When a (010)-oriented surface of GeSi$_{2}$N$_{4}$ [P2$_{1}$/m] (4.4 Å thin film) is calculated with PBEsol, the electron affinity (EA) is 5.3 eV.
When a (11-20)-oriented surface of GaInNAs [P3m1] (3.8 Å thin film) is calculated with PBE+D3(BJ), the electron affinity (EA) is 3.6 eV.
When a (11-20)-oriented surface of In$_{2}$SrP$_{2}$ [P6$_{3}$/mmc] (4.1 Å thin film) is calculated with PBEsol, the VBM depth below vacuum is 3.7 eV.
When a V$_{Zr}^{0}$ center in cubic Laves phase Ni$_{2}$Zr (periodic cell with 24 atoms) is calculated with PBEsol, the D(E) averaged from about 0.4 eV below to about 0.4 eV above E$_{F}$ is 0.917 states/eV per atom.